Calculated properties

4H-CSi [P6_3mc, hexagonal], Rh interstitial (Rh_i), 4H polytype, charge +1, spin 1, about C3v symmetry, nucleus: Si with 4 C at 1.86 to 1.95 Å and 1 Rh at 2.57 Å, 2.57 Å from the atom with the most spin, mean of 3 alike / PBEsol on HSE06 geometries (remark: the ground state is unsure; the isotropic part lacks core polarization) / ²⁹Si isotropic hyperfine coupling constant -13.7 MHz / anisotropic HF interaction constant b for ²⁹Si (defined by A∥ = a + 2b) 0.77 MHz
alpha-quartz O2Si [P3_221, trigonal], Si vacancy adjacent to S on the O site (V_Si–S_O), charge -1, spin 1/2, about C1 symmetry, nucleus: Si with 4 O at 1.62 to 1.83 Å and 1 S at 2.26 Å, 2.26 Å from the atom with the most spin / DD-PBE0 on HSE06 geometries (remark: this charge is never the stable one; the isotropic part lacks core polarization) / ²⁹Si isotropic hyperfine coupling constant 19.5 MHz / anisotropic HF interaction constant b for ²⁹Si (defined by A∥ = a + 2b) -1.04 MHz
diamond cubic Si [Fd-3m], Au on Si's site next to Sb on Si's site, charge 0, spin 1, about C3v symmetry, nucleus: Si with 4 Si at 2.35 to 2.37 Å, 3.83 Å from the atom with the most spin, mean of 6 alike / PBEsol on HSE06 geometries (remark: the ground state is unsure; the isotropic part lacks core polarization) / ²⁹Si isotropic hyperfine coupling constant -6.99 MHz / anisotropic HF interaction constant b for ²⁹Si (defined by A∥ = a + 2b) -1.87 MHz
monoclinic Ga2O3, Si on the Ga site adjacent to Fe on the Ga site (Si_Ga–Fe_Ga), charge +1, spin 5/2, on the Ga site with 4 O at a mean 1.84 Å and the Ga site with 6 O at a mean 2.00 Å, about Cs symmetry, nucleus: Si with 4 O at 1.65 Å, part of the defect, 3.29 Å from the atom with the most spin / DD-PBE0 on HSE06 geometries (remark: the isotropic part lacks core polarization) / ²⁹Si isotropic hyperfine coupling constant -0.67 MHz / anisotropic HF interaction constant b for ²⁹Si (defined by A∥ = a + 2b) -0.40 MHz
zinc-blende SiGe [F-43m], Mn on Si's site, an ordered alloy, charge +1, spin 1, about Td symmetry, nucleus: Si with 4 Ge at 2.40 Å, 6.8 Å from the atom with the most spin, mean of 12 alike / DFT-HSE06 (remark: may be spin-contaminated; the isotropic part lacks core polarization) / ²⁹Si isotropic hyperfine coupling constant -1.37 MHz / anisotropic HF interaction constant b for ²⁹Si (defined by A∥ = a + 2b) 0.17 MHz
β-N4Si3, Ti on the Si site adjacent to a Si antisite on the N site (Ti_Si–Si_N), charge 0, spin 1/2, on the N site with 3 Si at a mean 1.73 Å, about Cs symmetry, nucleus: Si with 3 N at 1.73 to 1.82 Å and 1 Ti at 2.32 Å, 2.32 Å from the atom with the most spin / PBEsol on HSE06 geometries (remark: the isotropic part lacks core polarization) / ²⁹Si isotropic hyperfine coupling constant 48.0 MHz / anisotropic HF interaction constant b for ²⁹Si (defined by A∥ = a + 2b) 2.55 MHz
bixbyite In2O3 [Ia-3, cubic], Si on the In site adjacent to Mg on the In site (Si_In–Mg_In), charge +1, spin 1/2, on the In site with 6 O at a mean 2.18 Å and the In site with 6 O at a mean 2.19 Å, about C1 symmetry, nucleus: Si with 4 O at 1.66 to 1.70 Å, part of the defect, 2.81 Å from the atom with the most spin / DD-PBE0 on HSE06 geometries (remark: a lower, rearranged state exists; the isotropic part lacks core polarization) / ²⁹Si isotropic hyperfine coupling constant 3.24 MHz / anisotropic HF interaction constant b for ²⁹Si (defined by A∥ = a + 2b) -0.41 MHz
hafnon (HfO4Si), N on the O site adjacent to N on the O site (N_O–N_O), charge +1, spin 1/2, about C1 symmetry, nucleus: Si with 3 O at 1.62 Å and 1 N at 1.76 Å, 2.56 Å from the atom with the most spin / r2SCAN on HSE06 geometries (remark: a lower, rearranged state exists; the isotropic part lacks core polarization) / ²⁹Si isotropic hyperfine coupling constant -65.0 MHz / anisotropic HF interaction constant b for ²⁹Si (defined by A∥ = a + 2b) -6.58 MHz
monoclinic HfO2 [P21/c], Si on Hf's site next to interstitial N, charge +2, spin 1/2, about C1 symmetry, nucleus: Si with 4 O at 1.64 to 1.85 Å and 1 N at 1.78 Å, part of the defect, 1.78 Å from the atom with the most spin / DD-PBE0 on HSE06 geometries (remark: the isotropic part lacks core polarization) / ²⁹Si isotropic hyperfine coupling constant 25.0 MHz / anisotropic HF interaction constant b for ²⁹Si (defined by A∥ = a + 2b) -0.81 MHz
alpha-Al2O3 [R-3c, rhombohedral], Si on the Al site adjacent to C on the O site (Si_Al–C_O), charge +1, spin 1, about C1 symmetry, nucleus: Si with 5 O at 1.78 to 1.92 Å and 1 C at 1.83 Å, part of the defect, 1.83 Å from the atom with the most spin / PBEsol on HSE06 geometries (remark: the isotropic part lacks core polarization) / ²⁹Si isotropic hyperfine coupling constant 33.3 MHz / anisotropic HF interaction constant b for ²⁹Si (defined by A∥ = a + 2b) -0.57 MHz